First-principles data

Crystal	Case	Method	Remark	Isotropic hyperfine interaction with the indium-115 nucleus [MHz]	Smallest-magnitude principal value of the ¹¹⁵In hyperfine tensor [MHz]	Principal value of A(¹¹⁵In) with the second-largest magnitude [MHz]	¹¹⁵In hyperfine coupling tensor principal component (largest in magnitude) [MHz]
reduced-density amorphous InGaZnO4 (ρ = 5.53 g cm⁻³)	In atom (neighbours O at 2.07, 2.12, 2.18 and 2.34 Å; nearest metal Ga at 3.28 Å; 2.12 Å from the defect) with the most spin in its sphere at an O vacancy holding one H (charge 0; as H on metal; the missing O was bonded to 4 In; nearest metals In at 2.1 Å, In at 2.2 Å, In at 2.6 Å, In at 2.7 Å and Ga at 3.6 Å)	LAK on r²SCAN geometries	not checked against measurements; a learned potential made the glass; the isotropic part lacks core polarization; this form is never the stable one in HSE06	2664	2570	2574	2847